Computed values

| formula | space group | method | result |
|---|---|---|---|
| Au5HfY (1 1 0) | P4/nmm | r2SCAN | E_vac − EF 4.18 eV |
| Sn22GdSbO48 | Cmm2 | r2SCAN, with PBEsol's ε∞ | maximum phonon frequency ω_max at Γ (with NAC) 775 cm^-1 |
| In2BeSiS4 | P2/c | r2SCAN | total magnetic moment per atom 0.00 Bohr magnetons per atom |
| Ba2B2O5 | P-1 | r2SCAN | cell volume per atom 15.8 A^3/atom |